{"formula": "NiBa16Ge16Si15", "sg": "R3, #146", "xc": "r²SCAN", "density [g/cm³]": 5.02, "E_hull (compound itself excluded from the hull) [meV/atom]": 63, "crystal binding energy relative to isolated atoms [eV/atom]": 4.02, "DOS(EF) [per eV per atom]": 0.22}
{"formula": "CuHf2Si2", "sg": "C2/m, #12", "case": "(10-1) surface", "xc": "r²SCAN", "specific surface energy [J/m^2]": 2.09}
{"formula": "Ag2BaGeTe4", "sg": "I-42m, #121", "xc": "r²SCAN", "formation energy per atom [eV/atom]": -0.61}
{"formula": "BaSi4O9", "sg": "P321", "xc": "r²SCAN", "remark": "without LO-TO splitting", "ω_max(Γ) [cm⁻¹]": 1075}